Within r2SCAN meta-GGA, LuPtSi (Pnma) is found to have an enthalpy of formation of -1.3 eV atom⁻¹. cubic NpCoTe (F-43m, No. 216) was studied in r2SCAN+rVV10, where its enthalpy of formation equals -0.5 eV atom⁻¹. cubic Co$_2$BeO$_4$ (Fd-3m, No. 227) was studied in r2SCAN+U, where its enthalpy of formation equals -1.7 eV atom⁻¹. Within r2SCAN meta-GGA, cubic Ru$_2$TaGd (Fm-3m, No. 225) is found to have an enthalpy of formation of -0.3 eV atom⁻¹. Within HSEsol, Rb2CuInCl6 (Cc) (no spin) is found to have an enthalpy of formation of -1.5 eV atom⁻¹. hexagonal Mo$_3$RbSe$_3$ (P6$_3$/m, No. 176) was studied in r2SCAN meta-GGA, where its enthalpy of formation equals -0.9 eV atom⁻¹. Within r2SCAN+U+rVV10, monoclinic cesium trichlorochromate(II) (C2/c, No. 15) is found to have an enthalpy of formation of -1.8 eV atom⁻¹. Within r2SCAN+rVV10, rhombohedral TiLaI$_6$ (R3, No. 146) is found to have an enthalpy of formation of -1.3 eV atom⁻¹. Ba3Ni2FeO8 (P21/m) was studied in r2SCAN+U, where its enthalpy of formation equals -2.0 eV atom⁻¹. Within r2SCAN+rVV10, MnCrF4 (I4/mcm) is found to have an enthalpy of formation of -2.8 eV atom⁻¹. Within r2SCANh, rhombohedral NaKCsSb (R3m, No. 160) is found to have an enthalpy of formation of -0.6 eV atom⁻¹. tetragonal Ga$_2$BeMn$_4$Ti (I4$_1$/amd, No. 141) was studied in r2SCAN meta-GGA, where its enthalpy of formation equals -0.2 eV atom⁻¹. tetragonal magnesium difluoride (P4$_2$/nmc, No. 137) was studied in rev-vdW-DF2, where its enthalpy of formation equals -3.6 eV atom⁻¹. Measurements on MgF2 (P42/mnm) find a formation enthalpy of -268.4 kcal/mol (single crystal, 298.15 K, reaction calorimetry). Within r2SCAN meta-GGA, Cs2NaFe3O6 (C2) is found to have an enthalpy of formation of -1.7 eV atom⁻¹. chalcopyrite lithium aluminum ditelluride was studied in r2SCANh, where its enthalpy of formation equals -0.9 eV atom⁻¹. Within r2SCAN+U, triclinic TiFe$_3$O$_6$ (P1, No. 1) is found to have an enthalpy of formation of -2.1 eV atom⁻¹.